Simulation summary

1. YCuZnAs2 (P3m1): r2SCAN with spin–orbit coupling (remark: The undoped crystal's own electrons and holes change the coefficient by 10 μV/K or more up to 10¹⁸ per cm³ at 300 K, up to 10¹⁹ at 600 K and up to 10²⁰ at 900 K, and the second set's often at heavier doping and lower temperature too. Those values hang on the gap, and on giving electrons and holes the same relaxation time. r2SCAN usually makes a gap too narrow. HSE06 gives these bands a gap of 0.37 eV) intrinsic carrier concentration at 300 K 6.6e+17 cm⁻³, intrinsic carrier concentration at 600 K 8.4e+18 cm⁻³, intrinsic carrier concentration at 900 K 3e+19 cm⁻³
2. ordered TiGe₀.₅Si₀.₅ (P2₁/m), at a temperature of 600 K: DFT-r2SCAN (remark: metallic, and in good metals electrons carry most of the heat; by r2SCAN, their part is 27 W/(m K) at 300 K; the lattice part leaves out scattering by electrons, so may be too high) phonon thermal conductivity along the a axis 7.7 W/m-K, lattice thermal conductivity along the b axis 9.9 W/m-K, lattice thermal conductivity along the c axis 7.8 W/m-K
3. Sr3ZnPtO6 (R-3c): DFT-r2SCAN per-axis rms displacement of Sr atoms from equilibrium at 298 K 0.077 Å, per-axis rms displacement of Zn atoms from equilibrium at 298 K 0.087 Å, per-axis rms displacement of Pt atoms from equilibrium at 298 K 0.056 Å, per-axis rms displacement of O atoms from equilibrium at 298 K 0.093 Å
4. ClO₄PbRe (Pmn2₁), p-type transport: r2SCAN with spin–orbit coupling Seebeck coefficient (1e+18 cm⁻³ doping, 600 K) 746 μV/K, Seebeck coefficient (1e+19 cm⁻³ doping, 600 K) 548 μV/K, Seebeck coefficient (1e+20 cm⁻³ doping, 600 K) 350 μV/K, Seebeck coefficient (1e+21 cm⁻³ doping, 600 K) 159 μV/K